* tetragonal La2Au4Ga3Si (P-4m2, tetragonal): DFT (r2SCAN) 4s orbital population per Ga atom (occupied states) 1.3, occupied Ga 4s band center relative to the Fermi level -6.59 eV, 4p orbital population per Ga atom (occupied states) 2.3, occupied Ga 4p band center relative to the Fermi level -3.07 eV, 3p orbital population per Si atom (occupied states) 2.9, occupied Si 3p band center relative to the Fermi level -3.66 eV
* tetragonal Sr2Pd4ZnGa3 (P-4m2, tetragonal): DFT (r2SCAN) 4p orbital population per Ga atom (occupied states) 2.4, occupied Ga 4p band center relative to the Fermi level -2.66 eV